Simulation summary

According to LDA, CaF4Hg [No. 123] (remark: doubtful: it includes the strain energy of another functional's geometry) has an energy of mixing from CaF2 and HgF2 in the Fm-3m structure of 3.619 meV/atom.
At the LDA level, Ca3HgF8 [Pm-3m] (remark: doubtful: it includes the strain energy of another functional's geometry) shows an energy of mixing from CaF2 and HgF2 in the Fm-3m structure of 3.736 meV/atom.